cleavage of the Sn(OH)₂–OH bond in gas-phase Sn(OH)₃ was studied in ωB97M-V//ωB97X-D3(BJ) (remark: not checked against measurements), where its bond cleavage energy at 0 K equals 1.76 eV.
S solute at the (101̄1)[12̄10] symmetrical tilt grain boundary in hcp Ru (one solute per 0.66 nm² of boundary area) was studied in RPBE (remark: the same calculation in r2SCAN missed its lab check), where its solute segregation energy to the lowest-energy site from a substitutional site in bulk Ru (negative if bound) equals -0.96 eV.
Within RPBE on rescaled r2SCAN geometries, one carbon atom introduced into the amorphous Ti₄₂Si₈N₅₀ structure (averaged over cells, excluding ZPE) (remark: not checked against measurements; the glass itself settled at a saddle, which makes this unsure; for H in metallic glasses such barriers are mostly above the measured ones; a learned potential made the glass) is found to have an activation energy of permeation (per atom, from diamond) of 2.94 eV.
a free pair of neutral ruthenium and thallium atoms (collision: head-on, energy: CM frame, electronic state: lowest found) was studied in scalar-relativistic LDA (remark: not checked against measurements), where its minimum interatomic separation R_min in a collision at 300 eV equals 0.988 Å, its minimum interatomic separation R_min in a collision at 1000 eV equals 0.745 Å and its minimum interatomic separation R_min in a collision at 3000 eV equals 0.547 Å.
The (B_C–B_C) defect complex in 4H-SiC (space group P6₃mc) (4H polytype, charge -1, spin 1/2, on the quasi-cubic site of C and the quasi-cubic site of C, about Cs symmetry, nucleus: Si with 3 C at 1.89 to 1.91 Å and 1 B at 1.92 Å, 1.92 Å from the atom with the most spin, mean of 2 alike) was studied in DD-PBE0 on HSE06 geometries, where its ∫(ρ↑ − ρ↓) dV over the atom's Voronoi cell equals 0.002 electrons.
the reaction Al(N(CH3)2)2(iPr-amd)* → Al(N(CH3)2)(iPr-amd)* + N(CH3)2* on Al/Ni-terminated NiAl(110) (iPr-amd: N,N'-diisopropylacetamidinate) was studied in harmonic transition-state theory on RPBE//rev-vdW-DF2, where its log10 of the backward rate constant in site⁻¹ s⁻¹ at 300 °C and unit coverages equals 3.9 and its log10 of the fraction of gas-phase collisions with the surface that lead to reaction at 300 °C equals -18.2.
a free-standing (112) film of 8 cation layers cut from tetragonal (P42/nmc) ZrO2 (indexed on a 3.6 × 3.6 × 5.2 Å cell, with 4 H2O taken up on each face per 37 Å² cell) was studied in PBEsol on r2SCAN+rVV10 geometries (remark: the same calculation in r2SCAN+rVV10 missed its lab check; it may have no barrier to the lower form; only metastable), where its surface energy per unit area (mean of both faces, relative to the crystal and free H2O at 0 K) equals -0.65 J/m² and its mean H₂O uptake energy per molecule, relative to the adsorbate-free film (negative if downhill) equals -1.290 eV.
Within r²SCAN, Ta diffusing by the vacancy mechanism in hexagonal Zr (space group P6₃/mmc) (on the Zr sublattice, in a pair with one Zr vacancy) is found to have a transition-state tantalum magnetic moment of 0.0 Bohr magnetons, a relaxation volume at the saddle point of -18.8 Å^3 and a minimum Ta-Zr distance at the transition state of 2.72 Å.
One NO molecule in OSG (SiCOH) with one methyl group per three Si atoms (modeled as Si₃₀C₁₀O₅₅H₃₀) (single-cell bottleneck, center-to-nearest-atom distance 1.45 Å in the pristine glass, closest approach 2.37 Å between N and H, evaluated at the transition state) was studied in r2SCAN+rVV10 (remark: the glass is a bond-switching model; the search can miss sites where the gas takes an electron or reacts), where its highest harmonic vibrational wavenumber of the guest in the rigid glass equals 1980 cm⁻¹, its 2nd highest harmonic vibrational wavenumber of the guest in the rigid glass equals 210 cm⁻¹, its harmonic wavenumber ν̃ of the 3rd highest guest mode in a rigid glass matrix equals 160 cm⁻¹, its ω_harm of the guest (4th highest mode, fixed host) equals 130 cm⁻¹ and its ω_harm of the guest (5th highest mode, fixed host) equals 120 cm⁻¹.
Within r²SCAN, an H atom (neighbours Ga at 1.56 Å (which has 3 O), In at 2.22 Å (4 O); nearest O at 2.48 and 2.73 Å) at an O vacancy holding one H (charge -1; as H on metal; the missing O was bonded to 1 In, 1 Ga and 1 Zn; nearest metals Ga at 1.7 Å, In at 2.1 Å, Zn at 2.5 Å, Ga at 2.9 Å and Ga at 3.1 Å) in amorphous In-Ga-Zn-O (In:Ga:Zn = 1:2:1) (remark: such values missed their lab check, which had only other elements; a learned potential made the glass; it may ionize in a larger cell; metals trap two of the electrons, and in HSE06 such forms are almost never as stable as charge +1) is found to have a C_Q (e²qQ/h) of ²H of 0.072 MHz and a ηQ of 0.16.
polar orthorhombic (Pca21) Hf0.5Zr0.5O2 with Gd on 6.25% of the cation sites and Ta on 6.25% of the cation sites (stress-free, one quasi-random Hf14Zr14Gd2Ta2O64 cell) was studied in HSE (remark: not checked against measurements), where its a-axis lattice constant equals 5.268 Å, its lattice parameter b equals 5.063 Å and its unit-cell dimension along the c axis equals 5.088 Å.
Within DD-RSH-CAM, the Nᵢ defect in triclinic HfZrO₄ (space group P1̄) (ordered alloy) (remark: a lower state may be missing; the guest may have taken a host atom's site; a further charge may be stable; this method missed its lab check) is found to have a lowest stable charge state of -3 e.
the RP-type layered perovskite Sr₅Ti₄O₁₃ ((001) film at -3% biaxial strain, space group Ccce, the ideal Ruddlesden-Popper cell's axes a ≤ b) was studied in LDA (remark: the same calculation in r2SCAN+rVV10 missed its lab check; r2SCAN+rVV10 missed a lab check of how strain shifts anatase's soft mode), where its soft phonon frequency for polarization along a equals 168 cm⁻¹, its ω_soft (E ∥ b) equals 168 cm⁻¹, its soft-mode frequency (E ∥ c) equals 111 cm⁻¹, its a-axis soft-mode contribution normalized to the a-axis ionic dielectric constant equals 0.12, its soft-mode share of the b-axis lattice permittivity equals 0.12 and its fractional soft-mode contribution to ε_ion along c equals 0.22.
The reaction Mo(NtBu)2(NMe2)2 → Mo(NtBu)2(NMe2)* + NMe2* (Mo(NtBu)2(NMe2)2 = bis(tert-butylimido)bis(dimethylamido)molybdenum) on bare copper(111) (supercell area of 1.48 nm²) was studied in r2SCAN+rVV10, where its Bader partial charge on the reacting Cu atom in the transition-state structure equals 0.22 e, its Bader partial charge on the reacting Mo atom in the transition-state structure equals 1.88 e and its Bader partial charge on the reacting N atom in the transition-state structure equals -1.06 e.
Within PBEsol ΔSCF on r2SCAN+rVV10 geometries, a Hf atom (bonded to 4 O, and to O of the surface) of intact adsorbed Hf(OMe)4 on SiO₂ (amorphous, Si-CH₃ coverage 4.1 nm⁻²) (surface coverage 0.69 nm⁻²) (remark: not checked against measurements; one small patch, and a learned potential made the glass; less sure for a transition metal in a compound) is found to have a core-level Hf 4f7/2 binding-energy shift (relative to Hf bonded to 4 O in gaseous Hf(OMe)4) of -0.13 eV.
C2H6 adsorbed on Ir(211) was studied in rev-vdW-DF2 (remark: this method missed its lab check), where its adsorbate binding energy (negative = attractive) equals -0.39 eV and its formation energy w.r.t. CH₄(g) + H₂(g) equals 0.32 eV.
Within LAK on r2SCAN geometries, an O atom (bonded to 4 In; 2.64 Å from the defect) at interstitial H (charge -1; as H on metal; nearest metals In at 1.8 Å, Ga at 2.1 Å, Ga at 2.6 Å, Ga at 2.8 Å and Ga at 2.8 Å) in amorphous phase of InGaZnO₄ (3 K/ps quench) (remark: such values missed their lab check; a learned potential made the glass; usually not the lowest form at this charge; includes a lasting rearrangement of the glass) is found to have a C_Q(¹⁷O) of 3.16 MHz.
Within rev-vdW-DF2, the reaction cyclo[CH(SiCl3)CHCHCHCH]* → (Cp)* + SiCl3* on Si-terminated tetragonal MoSi2(112) (remark: this method missed its lab check; the saddle is mainly another motion than the bond's breaking) is found to have a barrier height from the adsorbed reactant to the transition state of 1.64 eV and a transition-state level on the energy profile, with the gas-phase reactant as zero of -0.28 eV.
Within HISS, the Bi_Si defect in β-Si₃N₄ (space group P6₃/m) (total magnetization (μB): 1 for q = 0, 0 for q = -1, metastable minimum for q = 0) (remark: it has rearranged away from the named sites; one charge is never the lowest (negative U); this method missed its lab check) is found to have a (0/−) defect level above the top of the valence band of 2.28 eV and a (0/−) defect level below the bottom of the conduction band of 4.34 eV.
gaseous Mo(CO)3(PH3) (name: tricarbonyl(phosphine)molybdenum) was studied in ωB97X-D3(BJ), where its length of the shortest bond between central Mo and ligand C equals 1.909 Å, its longest center-to-ligand Mo–C distance equals 1.997 Å, its Mo–P separation equals 2.462 Å, its smallest angle subtended at molybdenum by two bonded carbon atoms equals 86 °, its max. bond angle C-Mo-C equals 87 ° and its narrowest C–Mo–P angle equals 89 °.
Within HSE, a vacancy of Si in Si2N2O (space group Cmc21) (charge -3, spin 1/2, about C1 symmetry, nucleus: O with 2 Si at 1.61 to 1.67 Å, 2.73 Å from the atom with the most spin) is found to have a principal component of A(¹⁷O) with the smallest absolute value of -3.20 MHz, a ¹⁷O principal hyperfine coupling constant (middle by magnitude) of -3.33 MHz, a ¹⁷O A-tensor eigenvalue of largest magnitude of -8.83 MHz and a core-polarisation term of the isotropic ¹⁷O HFCC of 1.19 MHz.
Hf₀.₅Zr₀.₅O₂:Ni (Pca2₁, 9.38% cation-site substitution, 4.69% of O sites vacant for charge balance) (zero pressure, single Zr₁₅Hf₁₄Ni₃O₆₁ SQS realization, uniform (no nucleation or domain walls) switching via Pbcm with through-plane O displacement past the cations) was studied in LDA (remark: not checked against measurements), where its barrier height for polarization switching equals 135.4 meV per formula unit and its energy of the polarization-reversed state with respect to the starting state, for a fixed dopant arrangement equals 38.1 meV per formula unit.
The V_Ga defect in zinc blende GaAs (charge -1, spin 1, about C3v symmetry, nucleus: As with 3 Ga at 2.44 to 2.46 Å, with the most spin, mean of 3 alike) was studied in r2SCAN on HSE06 geometries (remark: probably depends on the cell's size), where its ∫(ρ↑ − ρ↓) dV over the atom's Voronoi cell equals 0.325 electrons.
the CH₃OH* + O* → CH₃O* + OH* step on the (110) surface of Mo was studied in rev-vdW-DF2, where its O-H bond length in the transition state (breaking bond) equals 1.23 Å, its H···O distance in the TS geometry (bond making) equals 1.19 Å, its imaginary frequency of the transition state (magnitude, rigid slab) equals 803 cm⁻¹, its total net Bader charge of the adsorbed species in the TS geometry equals -1.19 e and its E_ZPE(TS) − E_ZPE(IS) equals -0.12 eV.
the prereaction complex for the insertion RhH(CO)₄(g) + SiH₂(g) → Rh(SiH₃)(CO)₄(g) (spin singlet) was studied in ωB97M-V//ωB97X-D3(BJ) (remark: not checked against measurements), where its H_rel (298 K, separated reactants as zero) equals -54.9 kJ mol⁻¹.
the gas-phase reaction Cr(CO)5(thf) → Cr(CO)5 + THF (thf: tetrahydrofuran) was studied in a collision-limit estimate on ωB97M(2)//PBE0-D3(BJ) (remark: not checked against measurements), where its upper-bound log10 k(p→∞) at 200 °C, with k in s⁻¹ equals 5.8, its upper-bound log10 k(p→∞) at 300 °C, with k in s⁻¹ equals 8.1 and its upper-bound log10 k(p→∞) at 400 °C, with k in s⁻¹ equals 9.7.
Within r²SCAN, a free-standing 2.96 nm thick (100) film of TiN (space group Fm-3m) (14 atomic layers) is found to have a relaxed interlayer distance between layers 1 and 2 from the top of 2.092 Å, a relaxed interlayer distance between layers 2 and 3 from the top of 2.117 Å and a relaxed interlayer distance between layers 3 and 4 from the top of 2.126 Å.
the gas-phase reaction Al(mmp)3 → Al(mmp)2 + mmp (mmp: 1-methoxy-2-methyl-2-propoxo) was studied in PBE0-D3(BJ) (remark: not checked against measurements), where its enthalpy of bond dissociation at 298 K equals 491.2 kJ mol⁻¹ and its reaction entropy at 298 K and 1 bar equals 217 J/(mol K).
The (Sn_Hf–V_O) defect complex in monoclinic HfO₂ (O site with 3 Hf ligands, mean bond length 2.08 Å, net spin moment 0 μB when the charge is +2 and 1 μB when it is +1, metastable geometry at charge +1) was studied in HISS (remark: one charge is never the lowest (negative U); such values missed their lab check), where its Franck–Condon relaxation energy in charge state +2 after a vertical transition from charge state +1 equals 1.78 eV, its mean number of phonons emitted (Huang–Rhys factor) on relaxing in charge state +2 from the charge +1 geometry equals 55, its effective vibrational energy ħΩ of the charge +2 state along the +2/+1 configuration coordinate equals 29 meV, its Franck–Condon relaxation energy in charge state +1 after a vertical transition from charge state +2 equals 1.62 eV, its mean number of phonons emitted (Huang–Rhys factor) on relaxing in charge state +1 from the charge +2 geometry equals 49 and its effective vibrational energy ħΩ of the charge +1 state along the +2/+1 configuration coordinate equals 29 meV.
Within transition-state theory with Eckart tunneling on ωB97M-V//ωB97X-D3(BJ), the gas-phase reaction MoOCl4 + SiH(OSiH3)3 → MoH(O)Cl3 + SiCl(OSiH3)3 (second reactant: a molecular model of a hydride; surface modeled: silica) (remark: not checked against measurements; part of the path wasn't followed, so the barrier may be higher) is found to have a common logarithm of the high-pressure limiting rate coefficient in cm³ molecule⁻¹ s⁻¹ at 100 °C of -24.4, a common logarithm of the high-pressure limiting rate coefficient in cm³ molecule⁻¹ s⁻¹ at 200 °C of -22.6, a common logarithm of the high-pressure limiting rate coefficient in cm³ molecule⁻¹ s⁻¹ at 300 °C of -21.5 and a common logarithm of the high-pressure limiting rate coefficient in cm³ molecule⁻¹ s⁻¹ at 400 °C of -20.6.
self-trapped holes (a peroxide at charge +2) in amorphous In-Zn oxide (In:Zn = 1:2) (on atoms within a few Å of an O site at the top of the valence band, originally bonded to Zn at 1.99 Å, In at 2.12 Å, In at 2.41 Å, Zn at 2.49 Å) was studied in HSE (remark: a learned potential made the glass; not checked against measurements, and a related check on crystals missed; one site in one model), where its (2+/0) defect level below the bottom of the conduction band equals 1.29 eV and its (2+/0) defect level above the top of the valence band equals 0.67 eV.
the gas-phase reaction SnCl3(NEt2) → SnCl2(NEt2) + Cl was studied in a collision-limit estimate on r2SCAN-D4//PBE0-D3(BJ) (remark: not checked against measurements), where its upper-bound log10 k(p→∞) at 200 °C, with k in s⁻¹ equals -16.9, its upper-bound log10 k(p→∞) at 300 °C, with k in s⁻¹ equals -10.9 and its upper-bound log10 k(p→∞) at 400 °C, with k in s⁻¹ equals -6.7.